r2SCAN+rVV10 predicts that MoO2Cl2 adsorbed on InP(100)-(2×2), ending in P dimers with one H each (molecular adsorption, coverage 0.72 nm⁻²) has a shortest Mo(adsorbate)-P(surface) bond length of 2.57 Å, a largest change in molybdenum-chlorine bond length on adsorption of 0.217 Å and a largest change in molybdenum-oxygen bond length on adsorption of 0.015 Å.